DFT results

Crystal	Case	Method	Remark	Net Ru growth per cycle (400 °C) [atoms/nm²]
thermal ALD of ruthenium films on Ru(0001) from RuCl4, with B2H6 as the second reactant	doses: 10 Pa for 2 s then 100 Pa for 10 s, with 5 s purges	a mean-field microkinetic model on optB88-vdW//rev-vdW-DF2 (worse than guessing on published processes)	this model missed its lab check; unlimited, CVD-like growth from an endless supply of gas	42